Computed values

Q: What does DFT (PBE) give for YAuO2 (P3m1) (on the lattice of AuBiO2)?
A: The calculated band-gap energy is 0.00 eV.

Task: estimate the MACE-MPA-0 (machine-learned potential) result for ZnSnCd2O4 (Pmm2).
Answer: cell volume per atom 16.6 A^3/atom